* Zr4ZnIn in C2/m, no. 12: r2SCAN+SOC theoretical electronic band gap 0.0 eV
* SnGe5SeTe5 in P1, no. 1, Ga incorporated on the Ge sublattice (Ga_{Ge}) (site 4 of 5), 1 in 10: DFT-r2SCAN (remark: doubtful: it includes the strain energy of another functional's geometry) ΔE_sub -0.2 eV
* TaFeTe2 in P3m1, sheet, 1 layer: rVV10 heat of formation -0.1 eV per atom
* (11-20) Mn2Rh3Ge surface in P-3m1, no. 164, 8.5 Å film: WC magnetic moment 1.4 Bohr magnetons per atom
* Ta2W4CN5 in P3m1, no. 156, Ti incorporated on the W sublattice (Ti_{W}) (site 1 of 4), 6.25% Ti: DFT-HSE06 DOS near EF (about ±0.4 eV) 0.269 states/eV per atom
* HfZr2NbTe8 in P-1, no. 2, neutral Te-site vacancy (V_{Te}) (site 2 of 4), 24-atom cell, from the pure elements: DFT-r2SCAN (remark: doubtful: it includes the strain energy of another functional's geometry) energy of formation 2.7 eV
* V2CrGaO6 in R3, no. 146, neutral vanadium self-interstitial, 40-atom cell: HISS theoretical energy separation between the highest filled and lowest empty states 1.431 eV, total spin magnetic moment of the cell 9 μ_B, largest atomic spin magnetic moment 2.536 μ_B
* Bi8SeS5Te6 in Pm, no. 6: HSE06+D3(BJ) theoretical electronic band gap 0.6 eV
* (100) Ca2SnO4 surface in Pbam, no. 55, 5.7 Å film: DFT-PBEsol electron affinity (EA) 3.6 eV
* TaFeGe in P-62m, no. 189: DFT-r2SCAN elastic stiffness constant C33 344.9 GPa, elastic stiffness constant C44 129.1 GPa, Poisson's ratio (Voigt–Reuss–Hill average) 0.304, vL (polycrystal) 5.524 km/s, polycrystalline transverse sound velocity 2.933 km/s, Debye temperature derived from elastic moduli 406.3 K
* YCu3Al2 in P6/mmm, no. 191, neutral N interstitial (N_{i}), 36-atom cell, from the pure elements: DFT-r2SCAN energy of formation -0.8 eV
* SbAsTe3 in C2/m, no. 12, isolated sheet, 2 layers: HSE06+D3 electron affinity (EA) 4.2 eV
* (100) Cs2RhF4Cl2 surface in I4/mmm, no. 139, 13.8 Å film: DFT-HSE06 largest atomic spin magnetic moment 0.696 μ_B
* WTi2SiC4 in Pm, B substituting for C (next to 1 Si, 2 Ti and 1 W), 1 in 16: DFT-PBEsol DOS near EF (about ±0.4 eV) 0.338 states/eV per atom
* CuFeSb, (11-20) thin film, about 8 Å thick, with Pd for the outermost Cu: DFT-HSE06 DOS near EF (about ±0.2 eV) 0.304 states/eV per atom, degree of spin polarisation around EF 28.78 %, largest atomic spin magnetic moment 3.249 μ_B
* fcc Ni: PBEsol+DMFT largest long-lived d-shell local moment in the paramagnetic state 0.314 μ_B, largest instantaneous d-shell magnetic moment 1.039 μ_B
* HfW2MoSi7As in Cmmm, no. 65, far pair: DFT-HSE06 DOS near EF (about ±0.4 eV) 0.219 states/eV per atom
* (11-20) InB3N4 surface in P3m1, no. 156, 4.1 Å film: DFT-PBEsol E_vac − E_VBM 5.0 eV
* Pt11In5 in P2/m, no. 10, neutral Pt-site vacancy (V_{Pt}) (site 1 of 7), 32-atom cell, Pt-rich: DFT-PBEsol energy of formation 1.4 eV
* (100) stannite Cu2CdGeS4 surface, 8.2 Å film: SG4 electron affinity (EA) 4.9 eV
* Tl6Cd2BiSb in Pm, no. 6: DFT-HSE06 DOS near EF (about ±0.4 eV) 0.431 states/eV per atom, highest Γ-point phonon frequency of the simulation cell 82.28 1/cm
* Au2CuSn in R3m, no. 160, Pd incorporated on the Au sublattice (Pd_{Au}) (10-fold site), 1 in 16: SOGGA DOS near EF (about ±0.4 eV) 0.352 states/eV per atom
* Cu2Te in C2/m, no. 12, neutral Cu-site vacancy (V_{Cu}) (9-fold site), 24-atom cell, Te-rich: r2SCAN+D3(BJ) energy of formation 0.2 eV
* (100) CoPt2 surface in I4/mmm, no. 139, 5.4 Å film: r2SCAN+rVV10 DOS near EF (about ±0.2 eV) 0.689 states/eV per atom, degree of spin polarisation around EF -20.11 %, largest atomic spin magnetic moment 2.306 μ_B
* (11-20) TaW2MoP4 surface in P-6m2, no. 187, 8.1 Å film: SOGGA vacuum work function 4.5 eV
* CaCoSb2 in P4/nmm: DFT-r2SCAN heat of formation -0.5 eV per atom
* CaZr4Zn5 in P4/mmm, (101) surface, 13.2 Å film: DFT-r2SCAN theoretical electronic band gap 0.0 eV
* Zn3HgSe2Te2 in Amm2, no. 38: B1WC V/N 26 A^3/atom
* (100) LaGaAl3 surface in I4mm, no. 107, 10.6 Å film: DFT-HSE06 vacuum work function 3.7 eV
* TiPtS4 in P-3m1, Ta substituting for Ti, 1 in 4: SCAN DOS near EF (about ±0.4 eV) 0.260 states/eV per atom
* (10-10) MnGe surface in P6/mmm, no. 191, 15.9 Å film: r2SCAN+rVV10 DOS near EF (about ±0.2 eV) 0.398 states/eV per atom, degree of spin polarisation around EF -7.64 %, largest atomic spin magnetic moment 3.161 μ_B
* (10-10) La2BiS surface in R-3m, no. 166, 7.6 Å film: DFT-HSE06 vacuum work function 2.9 eV